DFT results

Compound & Symmetry & System & Method & Result \\
\hline
Mg14SiSb & P-6m2 & - & r²SCAN & density of states within about 0.4 eV of the Fermi energy 0.336 states/eV per atom \\
ordered ZrI₀.₅Br₂.₅ & Amm2, orthorhombic & Te_I, 1 out of 4 & r²SCAN+D3(BJ) & lattice constant a 6.292 angstrom; cell length b 11.70 angstrom; unit cell dimension c 7.067 angstrom; average nearest-neighbor distance at the 2-coordinate dopant site 2.771 angstrom; volume change per atom -0.617 % \\